DFT results

- VC (vanadium monocarbide) [#225], in the TiC lattice: WC mean density of states in a window of roughly ±0.2 eV centred on EF 0.660 states/eV per atom, ⟨vF⟩ 4.157 10⁵ m/s
- TaNbC2 [#123], in the TaNbN2 lattice: DFT-LDA (remark: doubtful) mean density of states in a window of roughly ±0.2 eV centred on EF 0.316 states/eV per atom
- CaF2-type cobalt disilicide: DFT (PBEsol) mean density of states in a window of roughly ±0.2 eV centred on EF 0.339 states/eV per atom, ⟨vF⟩ 7.546 10⁵ m/s
- CoCu [#221]: vdW-DF-C09 mean density of states in a window of roughly ±0.2 eV centred on EF 0.829 states/eV per atom, ⟨vF⟩ 3.210 10⁵ m/s, spin polarisation in the vicinity of the Fermi level -73.06 %, largest single-site spin moment (m_max) 1.350 μB
- RhGe (rhodium monogermanide) [#221]: DFT-LDA mean density of states in a window of roughly ±0.2 eV centred on EF 1.097 states/eV per atom, ⟨vF⟩ 3.653 10⁵ m/s
- CsCl-type ZrRu: DFT (PBE) mean density of states in a window of roughly ±0.2 eV centred on EF 0.304 states/eV per atom, ⟨vF⟩ 5.992 10⁵ m/s
- InAuO [Cmme]: LAK mean density of states in a window of roughly ±0.2 eV centred on EF 0.060 states/eV per atom
- Si2CGe [R3m], +3% biaxial strain in the (0001) plane: DFT (PBEsol) mean density of states in a window of roughly ±0.2 eV centred on EF 0.073 states/eV per atom, strain energy 17.88 meV atom⁻¹, average in-plane normal stress (+ tensile, − compressive) 5.737 GPa
- PtPdSi [#194]: DFT (PBE) mean density of states in a window of roughly ±0.2 eV centred on EF 0.553 states/eV per atom
- HfSTe [#187]: PBE+D3(BJ) mean density of states in a window of roughly ±0.2 eV centred on EF 0.503 states/eV per atom
- Ta3SiC4 [#215], +3% [001] uniaxial strain: MS2 mean density of states in a window of roughly ±0.2 eV centred on EF 0.541 states/eV per atom
- B2 NiGa: DFT (PBEsol) mean density of states in a window of roughly ±0.2 eV centred on EF 0.428 states/eV per atom, ⟨vF⟩ 6.955 10⁵ m/s
- Ni2NBr [#156], under 5 GPa pressure: DFT (PBEsol) mean density of states in a window of roughly ±0.2 eV centred on EF 0.956 states/eV per atom
- CGeSi [#74]: DFT (r2SCAN) mean density of states in a window of roughly ±0.2 eV centred on EF 0.131 states/eV per atom
- CuGe3Te4 [#65], -0.8% [001] uniaxial strain: DFT (PBE) mean density of states in a window of roughly ±0.2 eV centred on EF 0.420 states/eV per atom, strain energy 0.434 meV atom⁻¹, applied uniaxial stress (σ > 0 for tension) -0.554 GPa
- TaNb2V2N5 [#160], under 4 GPa pressure: DFT (PBE) mean density of states in a window of roughly ±0.2 eV centred on EF 0.633 states/eV per atom